crystal  symmetry  functional  mean imaginary dielectric constant ε₂ due to interband transitions at wavelengths of 800 to 2500 nm
Ga1 Si2 Y2  C2/m, no. 12  r2SCAN  31
Ga3 Ge2 Ru1 Sc1 Y2  Amm2, no. 38  r2SCAN  18
La1 Pt4 Rh1  Cmmm, no. 65  r2SCAN  52
Ag1 Ba1 Mn1 P1  P4/nmm, no. 129  r2SCAN  26
In1 Rh1 Zr1  P-62m, no. 189  r2SCAN  27
ScMn3Ge2  P63/mmc  r2SCAN  25
Ga1 O1 Sc3  P63/mmc, no. 194  r2SCAN  24
Ag1 Ga1 La1  Pmma, no. 51  r2SCAN  27
C3 Mo2 Tm2  C2/m, no. 12  r2SCAN  27
Y2ZrInO  P4/mmm  r2SCAN  28
Ge3 Ir4 Sr2 Zn1  P-4m2, no. 115  r2SCAN  34
Ag2 Au4 Zn3  C2/m, no. 12  r2SCAN  40
Pd5 Sc2 Sn1  Pbam, no. 55  r2SCAN  29
Ag2Au6Sn  C2/m  r2SCAN  46
SrAu9Zn3  C2/m  r2SCAN  47
Ac4 Br2 Pt1 Rh1  P2/m, no. 10  r²SCAN+rVV10  16
Ag5 Ir1 La6  Cmmm, no. 65  r2SCAN  29
In1 Sb2 Zr2  P4/mbm, no. 127  r2SCAN  24
Pt4 Si3 Sn1 Y2  P-4m2, no. 115  r2SCAN  18
Al8 Y3 Zr1  R3m, no. 160  r2SCAN  32
Ga1 Zr1  I41/amd, no. 141  r2SCAN  28
Bi1 Cu2 Pd9  P4/mmm, no. 123  r2SCAN  67
Ca2 Si3 Zn1  Imm2, no. 44  r2SCAN  13
As1 La2 Pt1  Cmcm, no. 63  r²SCAN+rVV10  7.8
Au1 Pd3 Pt2  P4/mmm, no. 123  r2SCAN  56
Bi1 La4 N1 S2  Cmcm, no. 63  r²SCAN+rVV10  11
Ac2 Ag1 In3  Cm, no. 8  r2SCAN  38
Co2AuZn3  Cmmm  r2SCAN  20
Ge1 Pd8 Ti2  Immm, no. 71  r2SCAN  35
As1 Bi2 Y3  P-3m1, no. 164  r²SCAN+rVV10  9.3
Co3 La2 Sn1  R-3m, no. 166  r2SCAN  36
Bi2 In1 Pt7 Sn2  I4/mmm, no. 139  r2SCAN  39